Q: What does harmonic transition-state theory on optB88-vdW//rev-vdW-DF2 give for the reaction TiCpCl3* + AlH(CH3)2* → TiCpCl2* + AlH(CH3)2Cl* on Al-terminated Al3Ti(110) (remark: the same calculation in rev-vdW-DF2 missed its lab check on barriers)?
A: The log10 k_fwd (s⁻¹ per site, unit coverages) at 200 °C is 9.4, the log10 k_fwd (s⁻¹ per site, unit coverages) at 300 °C is 9.7, the log10 k_fwd (s⁻¹ per site, unit coverages) at 400 °C is 9.9 and the common logarithm of the rate constant of the back reaction in s⁻¹ per site, at 300 °C and unit coverages is 3.3.

Q: What does harmonic transition-state theory on RPBE//rev-vdW-DF2 give for the bimolecular step Ti(N(CH3)2)2Cl2(ad) + AlH2(ad) → Ti(N(CH3)2)2Cl(ad) + AlH2Cl(ad) on the Al-terminated γ-TiAl(110) slab?
A: The log10 k_fwd (s⁻¹ per site, unit coverages) at 200 °C is 7.4, the log10 k_fwd (s⁻¹ per site, unit coverages) at 300 °C is 8.3 and the log10 k_fwd (s⁻¹ per site, unit coverages) at 400 °C is 9.0.

Task: estimate the rev-vdW-DF2 result for the CCHCH(O)CHCHC + O → CCHCHC(O)CHC + OH reaction with all species adsorbed on Ru(10-15) (remark: this method missed its lab check; a much lower path may exist).
Answer: E_act vs. separately adsorbed reactants 2.20 eV

Task: estimate the PBE0-D3(BJ)//ωB97X-D3(BJ) result for the gas-phase dissociative electron attachment e⁻ + SnMe3 → SnMe2⁻ + CH3 (remark: not checked against measurements).
Answer: thermodynamic threshold (T = 0 K) 0.91 eV